1. BaPt3Ag2 [P6/mmm], keeping the BaPt3Cu2 lattice: DFT-PBEsol (remark: without LO-TO splitting) highest phonon wavenumber at q = 0 (without LO–TO splitting) 308 cm^-1
2. CaVZnF6 [P312], (0001)-plane biaxial strain: +3.6%: MACE-MPA-0 (machine-learned potential) (remark: without LO-TO splitting) highest phonon wavenumber at q = 0 (without LO–TO splitting) 407 cm^-1
3. NbW2CN2 [Amm2]: PET-OMAD-S (machine-learned potential) (remark: without LO-TO splitting) highest phonon wavenumber at q = 0 (without LO–TO splitting) 657 cm^-1
4. ordered In0.75Ga0.25Sb0.25As0.75 [Amm2], (100)-plane biaxial strain: +2.4%: DFT-PBEsol (remark: without LO-TO splitting) highest phonon wavenumber at q = 0 (without LO–TO splitting) 214 cm^-1
5. GeMo3C3Sn [Amm2]: DFT-PBEsol (remark: without LO-TO splitting) highest phonon wavenumber at q = 0 (without LO–TO splitting) 702 cm^-1
6. AgRhPbS4 [Imma]: PET-OMAD-S (machine-learned potential) (remark: without LO-TO splitting) highest phonon wavenumber at q = 0 (without LO–TO splitting) 348 cm^-1
7. Ti2NbAl3 [Cmmm]: DFT-HSE06 (remark: without LO-TO splitting) highest phonon wavenumber at q = 0 (without LO–TO splitting) 325 cm^-1
8. YAlF6 [Fm-3m], (001)-plane biaxial strain: -3%: BLYP (remark: without LO-TO splitting) highest phonon wavenumber at q = 0 (without LO–TO splitting) 691 cm^-1
9. GdSnN [P4/nmm], at 2 GPa: MACE-MPA-0 (machine-learned potential) (remark: without LO-TO splitting) highest phonon wavenumber at q = 0 (without LO–TO splitting) 502 cm^-1
10. quaternary Heusler TiFeCoAl: DFT-PBEsol (remark: without LO-TO splitting) highest phonon wavenumber at q = 0 (without LO–TO splitting) 364 cm^-1
11. Mg2V2O7 [P-1], +1.6% uniaxial deformation along [100], cell otherwise fixed: DFT-PBEsol (remark: without LO-TO splitting) highest phonon wavenumber at q = 0 (without LO–TO splitting) 1015 cm^-1
12. Ta3V2 [I4/mmm]: DFT-HSE06 (remark: without LO-TO splitting) highest phonon wavenumber at q = 0 (without LO–TO splitting) 229 cm^-1
13. YWN3 [R3c], pressure: 5 GPa: DFT-PBEsol (remark: without LO-TO splitting) highest phonon wavenumber at q = 0 (without LO–TO splitting) 999 cm^-1
14. CaCuTeF [P4/nmm], -1.5% biaxial strain in the (001) plane: DFT-r2SCAN (remark: without LO-TO splitting) highest phonon wavenumber at q = 0 (without LO–TO splitting) 303 cm^-1
15. ordered BeCd0.5Hg0.5Se2 [I-4]: DFT-PBEsol (remark: without LO-TO splitting) highest phonon wavenumber at q = 0 (without LO–TO splitting) 500 cm^-1
16. Y6Pb3O2 [I4/mmm]: MACE-MPA-0 (machine-learned potential) (remark: without LO-TO splitting) highest phonon wavenumber at q = 0 (without LO–TO splitting) 301 cm^-1